Within DFT-r2SCAN, diffusion of the interstitial N in bulk NiAl (remark: this method missed its lab check) is found to have an Em of 0.54 eV.
Within LDA on r2SCAN+rVV10 geometries, tetragonal (P4mm) PbZr0.5Ti0.5O3(001) sandwiched between short-circuited Al(001) electrodes (16 cation planes thick, ending in (Zr,Ti)O2 below and PbO above, ordered alloy, fcc Al strained to fit the film, abrupt single-domain model, polarized away from the top interface) (remark: the same calculation in HSE06 missed its lab check) is found to have an electron Schottky barrier height with polarization pointing away from the interface of 0.94 eV, an electron Schottky barrier height with polarization pointing toward the interface of 0.39 eV, a hole barrier height for polarization directed away from the interface of 1.41 eV and an EF − EV at the interface that the polarisation points towards of 1.95 eV.
Within DFT-r2SCAN, an O atom (bonded to 4 In; 3.23 Å from the defect) at an O vacancy (charge 0; the missing O was bonded to 4 In; nearest metals In at 1.9 Å, In at 2.2 Å, In at 2.3 Å, In at 2.7 Å and In at 3.9 Å) in amorphous indium gallium zinc oxide with an atomic ratio of In:Ga:Zn = 4:1:1 (remark: such values missed their lab check; a learned potential made the glass) is found to have an oxygen-17 quadrupolar coupling C_Q of 1.52 MHz and an electric field gradient asymmetry parameter of 0.35.
Within TASK on r2SCAN geometries, tantalum-doped GeO2 in the rutile (P42/mnm) structure (Ta on 4.17% of Ge sites, 1.5×10²¹ Ta atoms per cm³) (periodic neutral impurities, r2SCAN lattice of the undoped host, spin-orbit coupling neglected) (remark: not checked against measurements) is found to have a calculated average energy of the spin-majority Ta d gap state, referenced to the valence-band maximum of 3.42 eV, a calculated onset of the majority-spin Ta d-derived gap states above the VBM of 3.41 eV, a calculated top of the majority-spin Ta d level in the gap above the valence band edge of 3.44 eV, an electron filling of the spin-majority Ta d-derived gap level of 100 % and a percentage of the majority-spin Ta d level in the gap residing on Ta of 77 %.
Within RPBE, ZrN (Fm-3m, no. 225) (under uniaxial tension along [211], all other stress components relaxed) is found to have a true stress in tension at 15% strain of 30.5 GPa and a true stress in tension at 17.5% strain of 29.7 GPa.
a 3-atom Sb cluster on bare RuAl(110) (lowest flat-lying form) was studied in DFT-PBEsol, where its d_min(Sb-Sb) in the cluster equals 3.26 angstrom, its d_min to surface Ru equals 2.54 angstrom, its sum of the Bader charges of the cluster atoms equals 0.05 e, its Hirshfeld net spin population N↑ − N↓ of the cluster equals 0.0 Bohr magnetons and its cluster adhesion energy referenced to the unrelaxed gas-phase cluster in its supported shape (positive means bound) equals 10.94 eV.
Cu diffusion along the Σ7 (0001) twist grain boundary in hcp Ru was studied in DFT-r2SCAN (remark: this method missed its lab check), where its segregation energy from the energetically most favorable site in bulk ruthenium (negative if exothermic) equals -0.58 eV.
Within HSE06 on r2SCAN+rVV10 geometries, a 180° domain wall on the (010) plane of Pca2_1 HfO2 (tetragonal distortion pattern preserved, polar layers aligned, strain perpendicular to the polar axis of 0% along a and +1.5% along b) (remark: not checked against measurements) is found to have a calculated bandgap energy (of a single domain, on the supercell's k-mesh) of 6.09 eV, a calculated bandgap energy (with the walls, on the supercell's k-mesh) of 5.96 eV, a ΔE_VBM relative to a single domain of 0.16 eV and a ΔEc relative to a single domain of 0.02 eV.
Within r2SCAN on HSE06 geometries, a substitutional sulfur impurity at the oxygen site next to an interstitial hydrogen atom (S_O–H_i) in alpha-quartz SiO2 (charge 0, spin 1/2, about C1 symmetry, nucleus: O with 2 Si at 1.61 Å, 2.57 Å from the atom with the most spin) (remark: this charge is never the stable one) is found to have a ¹⁷O CQ of -5.31 MHz and a local spin population from Voronoi analysis of 0.018 electrons.
Within PBEsol on HSE06 geometries, a cobalt substitutional (Co_Ge) in diamond-cubic Ge (Fd-3m, no. 227) (at the measured lattice, charge 0, spin 1/2, about C3v symmetry, nucleus: Ge with 4 Ge at 2.44 to 2.45 Å, 4.01 Å from the atom with the most spin, mean of 3 alike) (remark: another electronic state than HSE06's; may be spin-contaminated) is found to have a local spin population from Voronoi analysis of 0.019 electrons.
Within HISS, a substitutional phosphorus impurity at the oxygen site (P_O) in B4 ZnO (net spin moment: 0 μB for charge +3, 1 μB for charge +2, metastable defect configuration for charge +3) (remark: the same atoms are lower as another defect; a lower electronic state was found; it has rearranged away from the named sites; one charge is never the lowest (negative U); one vibration describes it poorly; such barriers missed their lab check, and real ones can be far lower) is found to have a classical barrier for hole capture at charge state +2 (configuration-coordinate diagram) of 0.08 eV.
Within r2SCAN+rVV10, the reaction Si-O + H2S → Si-SH + H-O of one molecule with one Si-O bond in amorphous-phase HfSiO4 (for cleavage of an individual 1.63 Å Si–O bond chosen for a low-lying transition state, target Si bearing 4 O, departing O shared by 1 Si and 1 Hf, bridging angle 121°) (remark: barely checked against measurements; a learned potential made the glass; other bonds change too; probably about 0.2 eV too low, to judge by coupled cluster on molecules; the search is unsure in glasses with a metal; the highest of 2 saddles) is found to have a transition state energy ETS (referenced to the free gas and pristine glass) of 0.96 eV.
(Lu + Ta)-doped rutile TiO2 (16-f.u. cell, Ti sites substituted with 1 Lu and 1 Ta) (lowest-energy ordering found, stress-free Cm structure, ideal rutile setting with a ≤ b, clamped single-domain response at 0 K) was studied in DFT (LDA) (remark: the same calculation in r2SCAN+rVV10 missed its lab check; the rutile cell can't hold a distortion that may lower it; functionals disagree on how polar it is; the cell is polar, so this may be a frozen ferroelectric's response; undoped rutile TiO2 comes out much too soft), where its effective k value along b over ±1 MV/cm equals 178, its induced polarization along b at 1 MV/cm (stiffer sense) equals 15.54 μC cm⁻², its energy storage density at 1 MV/cm along b, in the stiffer direction equals 6.69 J/cm³, its induced polarisation along the b axis at 1 MV/cm (softer polarity) equals 15.89 μC cm⁻² and its Wst (1 MV/cm, E ∥ b, softer sense) equals 6.88 J/cm³.
Within rev-vdW-DF2, an ordered monolayer of the carboxylic acid C7HF5O2 (R-COOH → RCOO* + ½ H2, R = pentafluorophenyl) on bare Al(111) (remark: this kind of calculation missed its lab check) is found to have a packing density with the lowest energy per molecule among 2.9, 3.63 and 4.15 of 4.15 molecules/nm².
Within DFT (LDA), a bilayer of PtSSe (Se-Pt-S from the bottom) on PtSSe (S-Pt-Se from the bottom) in AbC AbC stacking (anion positions in capital letters, lowest atomic plane first) (remark: not checked against measurements) is found to have a d_int (distance between the layers' facing atomic planes) of 2.524 angstrom, a rigid-layer shear mode frequency of 30.0 cm^-1 and an interlayer breathing mode frequency in the rigid-layer approximation of 27.5 cm^-1.
An In atom (bonded to 5 O and 1 H; to 5 O without the defect; 1.89 Å from the defect) at interstitial H (charge -1; as H on metal; nearest metals Zn at 1.6 Å, In at 1.9 Å, Zn at 2.4 Å, Zn at 2.5 Å and Ga at 2.9 Å) in amorphous In-Ga-Zn oxide (In:Ga:Zn = 2:1:3) was studied in LAK on r2SCAN geometries (remark: such values missed their lab check, which had only other elements; a learned potential made the glass; usually not the lowest form at this charge), where its C_Q (e²qQ/h) of ¹¹⁵In equals -183 MHz.
An aluminum interstitial (Al_i) in wurtzite AlN (P63mc, no. 186) (charge -1, C1 symmetry, atom: the defect's Al, with 2 N and 5 Al as neighbours) was studied in RPBE at r2SCAN's lattice (remark: the structure may be metastable in r2SCAN; the structure changed as it relaxed), where its highest single-atom vibrational wavenumber with all other atoms frozen equals 573 cm^-1.
gaseous HfF4(CO) (name: carbonyltetrafluorohafnium) was studied in G0W0@ωB97X-D3(BJ)//ωB97X-D3(BJ) (remark: not checked against measurements), where its binding energy of the occupied level numbered 1 from the HOMO, degenerate sets counted once equals 14.8 eV, its binding energy of the occupied level numbered 2 from the HOMO, degenerate sets counted once equals 15.1 eV, its binding energy of the occupied level numbered 3 from the HOMO, degenerate sets counted once equals 15.8 eV, its binding energy of the occupied level numbered 4 from the HOMO, degenerate sets counted once equals 16.2 eV, its binding energy of the occupied level numbered 5 from the HOMO, degenerate sets counted once equals 17.0 eV and its binding energy of the occupied level numbered 6 from the HOMO, degenerate sets counted once equals 18.3 eV.
Within DFT-PBEsol, Co diffusion along the Σ27 (115)[1-10] symmetric tilt grain boundary in fcc Cu (remark: the same calculation in r2SCAN missed its lab check) is found to have a [1-10] diffusion activation energy, migration plus any defect formation of 1.49 eV and a [55-2] diffusion activation energy, migration plus any defect formation of 1.73 eV.
Within HSE06+D3(BJ) + transition-state theory with a kT/h prefactor, an O vacancy near the interface of a-HfO2 on ML WS2 (6.1 Å into the amorphous HfO2 from interface 1, total charge 0, reaction: the O vacancy + H2 → 2 H on its cations) (remark: one path at one site in one model; the H2 is bound to the site; not checked against measurements) is found to have a log10(k_rev/s⁻¹) with zero-point energy correction at 125 °C of -7.5 and a log10(k_rev/s⁻¹) with zero-point energy correction at 400 °C of 1.0.
Within HSE06 ΔSCF on r2SCAN+rVV10 geometries, a C atom (in C5H7O2; bonded to 3 H and C; one of 2 alike) of reacted acetylacetone (enol) (split into C5H7O2 (on Zr) and H (on O)) on OH-terminated m-ZrO2(001) (7.5 bridging OH nm⁻²) (adsorbed at a surface density of 0.93 × 10¹⁴ per cm²) (remark: its lab check passed, but had no case like this; other products may be lower) is found to have a BE(C 1s) relative to E_vac of the surface prior to adsorption (single-line experimental calibration) of 289.86 eV.
P-site-doped AlP (F-43m) with 7.6×10²⁰ S atoms per cm³ (3.12% of that sublattice) (periodic neutral impurities, r2SCAN lattice of the undoped host, spin-orbit coupling neglected) was studied in LAK on r2SCAN geometries (remark: not checked against measurements), where its number of free electrons per dopant atom equals 1.
Within harmonic transition-state theory on rev-vdW-DF2, the reaction CH3CHCCHCCHCH* → CH3CCCHCCHCH* + H* on Co/Si-terminated CoSi2(110) (remark: this method missed its lab check on barriers) is found to have a 200 °C forward rate constant, log10(k/s⁻¹) of 1.2, a 300 °C forward rate constant, log10(k/s⁻¹) of 3.3, a 400 °C forward rate constant, log10(k/s⁻¹) of 4.7 and a log10 of the reverse rate constant in s⁻¹ at 300 °C, per site at unit coverages of 8.7.
Within DFT-PBEsol, rock salt Zn0.67Mg0.33O with Ca on 16.7% of the cation sites (stress-free, one quasi-random Zn24Mg16Ca8O48 cell) (remark: not checked against measurements) is found to have an a of 4.343 angstrom.
The reaction Si-O + NH3 → Si-NH2 + H-O of one molecule with one Si-O bond in amorphous-phase ZrSiO4 (at a representative 1.68 Å Si–O bond, with the attacked Si coordinated by 4 O, and the leaving O by 2 Si and 1 Zr at 87° and 123° to that bond) was studied in r2SCAN+rVV10 (remark: not checked against measurements; a learned potential made the glass; other bonds change too; the search is unsure in glasses with a metal), where its E(pre-reaction complex) − E(empty glass) − E(free molecule) equals -0.25 eV.
Bi at the Al position in sapphire (Al2O3) (total spin moment of 1 μB in the -1 charge state and 0 μB in the -2 charge state) was studied in HISS (remark: such values missed their lab check), where its E_abs for electron photoemission to the conduction band from q = -2 (vertical) equals 3.17 eV and its vertical emission energy for radiative capture of a hole by the defect in charge state -2 equals 6.28 eV.
the reaction Ir(EtCp)(chd)* → Ir(cyclo[CH2CHCHCHCHCH])(EtCp)* + H* on Ir(100) (chd: 1,3-cyclohexadiene) was studied in harmonic transition-state theory on rev-vdW-DF2 (remark: this method missed its lab check on barriers; an adsorbed state has a lower form, perhaps behind a barrier), where its 200 °C forward rate constant, log10(k/s⁻¹) equals 6.3, its 300 °C forward rate constant, log10(k/s⁻¹) equals 7.4 and its 400 °C forward rate constant, log10(k/s⁻¹) equals 8.2.
Within PBE0-D3(BJ)//ωB97X-D3(BJ), the gas-phase reaction Hf(N(CH3)2)4 + SiH(CH3)3 → HfH(N(CH3)2)3 + Si(CH3)3(N(CH3)2) (remark: not checked against measurements) is found to have a ΔH of reaction at 298 K of 40.2 kJ/mol.
An O atom (bonded to 3 Ga at 1.81 to 1.96 Å) in Ga2O3 with an amorphous structure (non-defective cell, melt-quench realization 8) was studied in LAK on r2SCAN geometries (remark: such values missed their lab check; a learned potential made the glass), where its oxygen-17 quadrupolar coupling C_Q equals 5.53 MHz.
Within ωB97M-V//ωB97X-D3(BJ), the gas-phase dissociation CoCp(CO)(SMe2)⁻ (in loosely held pieces) → CoCp(CO)⁻ + Me2S (remark: not checked against measurements; the double hybrid and the other functionals disagree; spin-contaminated) is found to have an E_diss at 0 K of 0.35 eV.
the aqueous-phase reaction between H2O2 and Sn(OH)(OSnOH) forming Sn(OH)(OOH) and Sn(OH)2 (1 mol dm⁻³ in pure water, undissociated forms, no explicit solvent) was studied in r2SCAN-D4/SMD//B3LYP-D4 (remark: checked against only a few measurements), where its reaction Gibbs energy ΔrG at 25 °C equals -7.8 kJ/mol.
Within DFT-r2SCAN, GaAlAs2 (P-4m2) doped with beryllium to 6.8×10²⁰ cm⁻³ (6.25% of the aluminum sites) (neutral dopants arranged periodically in an ordered alloy, fixed undoped r2SCAN cell, without spin-orbit interaction) (remark: the same calculation in HSE06 missed its lab check) is found to have a Burstein–Moss shift ΔEBM (undoped host, rigid bands, same hole concentration) of 0.266 eV, an optical m* (undoped host, RBA, same hole density p) of 0.484 m₀ and an unscreened Drude plasma frequency of the pure host with equivalent rigid-band hole doping of 1.40 eV.